DFT results

A surface W atom (bonded to 10 W, and to C of the adsorbate; level with the adsorbate-free surface's top heavy atom; one of 2 alike) beside reacted AlMe3 (split into CH3Al (on W) and 2 × CH3 (on W)) on bare W(110) surface (coverage 0.88 per nm²) was studied in r²SCAN+rVV10 (remark: other products may be lower), where its shortest W-W bond distance equals 2.69 Å, its largest bonded W–W distance equals 3.18 Å and its W(surface)-C(adsorbate) bond distance equals 2.27 Å.